compound  symmetry  expt.  functional  remark  result
HfI2Br  No. 38  -  PBE0  -  calculated smallest valence-to-conduction band separation at the same k-point 1.72 eV; calculated density 4.77 g/cc
CaLuCuS3  No. 160  -  HSEsol  -  calculated smallest valence-to-conduction band separation at the same k-point 2.80 eV; calculated density 5.12 g/cc; energy relative to competing phases 37 meV/atom
Hf3Ni4Sb4  No. 121  -  HSE  -  calculated smallest valence-to-conduction band separation at the same k-point 1.29 eV
Ca2LaF7  No. 44  -  HSE  -  calculated smallest valence-to-conduction band separation at the same k-point 8.83 eV
SbSCl  Pm  -  HSE  -  calculated smallest valence-to-conduction band separation at the same k-point 2.70 eV
Ca3B2O4F4  No. 5  -  HSE  -  calculated smallest valence-to-conduction band separation at the same k-point 7.72 eV
CsPbBiF6  No. 12  -  HSE  -  calculated smallest valence-to-conduction band separation at the same k-point 5.42 eV
TaF5  No. 139  -  r2SCAN+rVV10  -  calculated smallest valence-to-conduction band separation at the same k-point 5.76 eV
Li2NiGaO4  No. 2  -  r2SCAN+U  -  calculated smallest valence-to-conduction band separation at the same k-point 0.97 eV
WF3  No. 155  -  r2SCAN+U  -  calculated smallest valence-to-conduction band separation at the same k-point 4.08 eV
LuInSe2  No. 166  -  HSE  -  calculated smallest valence-to-conduction band separation at the same k-point 2.01 eV
Na3BO3  Cmc21  -  HSE  -  calculated smallest valence-to-conduction band separation at the same k-point 5.29 eV
BaGeN2  I-42d  -  r²SCAN  -  calculated smallest valence-to-conduction band separation at the same k-point 3.24 eV
NaYSi2O4(OH)4  No. 5  -  r2SCAN+rVV10  -  calculated smallest valence-to-conduction band separation at the same k-point 6.07 eV
CdBr2  No. 58  CdBr2 (R-3m): band gap = 4.5 eV  HSE  -  calculated smallest valence-to-conduction band separation at the same k-point 3.13 eV
CdZn2BeTe4  No. 121  -  r2SCANh  -  calculated smallest valence-to-conduction band separation at the same k-point 2.59 eV; calculated density 5.59 g/cc
orthorhombic LuAlO3  -  -  HSE  -  calculated smallest valence-to-conduction band separation at the same k-point 7.86 eV
BaSr2Hf2O7  No. 139  -  r2SCANh  -  calculated smallest valence-to-conduction band separation at the same k-point 5.19 eV; bandgap calculated with spin–orbit coupling (SOC) 5.01 eV; calculated density 7.25 g/cc; energy relative to competing phases 13 meV/atom
CsTl4F5  No. 2  -  HSE  -  calculated smallest valence-to-conduction band separation at the same k-point 4.22 eV
half-Heusler TiNiGe  No. 216  -  r²SCAN  -  calculated smallest valence-to-conduction band separation at the same k-point 1.65 eV
Cs2AgEuCl6  No. 225  -  HSE  -  calculated smallest valence-to-conduction band separation at the same k-point 1.13 eV
rhombohedral HoOF  -  -  HSE  4f levels left out  calculated smallest valence-to-conduction band separation at the same k-point 6.80 eV
B3SeS4  No. 11  -  HSE06+D3  -  calculated smallest valence-to-conduction band separation at the same k-point 2.24 eV; calculated density 2.36 g/cc; energy relative to competing phases 33 meV/atom
KSb2Se4  No. 2  -  HSE  -  calculated smallest valence-to-conduction band separation at the same k-point 2.00 eV